{"compound": "Mg(HSeO₃)₂", "space_group": "P2₁/c", "method": "r²SCAN shifted to the HSE06 gap", "refractive index extrapolated to infinite wavelength": 1.75, "high-frequency dielectric constant ε∞": 3.07, "real refractive index (589 nm)": 1.78, "long-wavelength refractive-index anisotropy": 0.087, "optical birefringence at 589 nm": 0.095, "constringence": 43}
{"compound": "LaYCrN₄", "space_group": "P2₁/m", "method": "r²SCAN shifted to the HSE06 gap", "refractive index extrapolated to infinite wavelength": 2.69, "high-frequency dielectric constant ε∞": 7.23, "real refractive index (589 nm)": 2.91, "long-wavelength refractive-index anisotropy": 0.125, "optical birefringence at 589 nm": 0.166, "direct absorption onset at α = 1 μm⁻¹ [eV]": 2.83}
{"compound": "CsCu3Sc2S5", "space_group": "Cmcm", "method": "r²SCAN shifted to the HSE06 gap", "theoretical E_onset − Eg [eV]": 0.20, "direct absorption onset at α = 10 μm⁻¹ [eV]": 2.71, "α_dir(589 nm) [per μm]": 0.00, "theoretical maximum power conversion efficiency of a 0.5 μm thick solar cell from direct absorption [%]": 14.9}
{"compound": "ordered LaTe₀.₇₅S₀.₂₅", "space_group": "Cmmm", "method": "r²SCAN+rVV10", "occupation n_5d per La atom": 2.2, "occupation n_4f per La atom": 0.2, "normalized first moment of the occupied La 4f projected density of states about EF [eV]": -2.15, "occupation n_5s per Te atom": 1.6, "normalized first moment of the occupied Te 5s projected density of states about EF [eV]": -12.09, "occupation n_5p per Te atom": 4.4}